According to rev-vdW-DF2, SiHI2 adsorbed on Si-terminated IrSi(011) (axes b < a < c) (remark: some starts fell apart, so it may be short-lived) has a shortest bond from adsorbate Si to surface Ir of 2.30 Å, a shortest bond from adsorbate H to surface Ir of 1.80 Å, a shortest bond from adsorbate I to surface Si of 2.77 Å, a longest I-Si bond length within the adsorbate of 2.65 Å and a Si-H bond length within the adsorbate of 1.69 Å. At the RPBE level, SiH3 adsorbed on the clean Ir(111) surface (adsorbed without dissociation, 0.98/nm²) (remark: at best metastable, as a reacted form is lower in r2SCAN+rVV10) shows a shortest bond from adsorbate Si to surface Ir of 2.42 Å.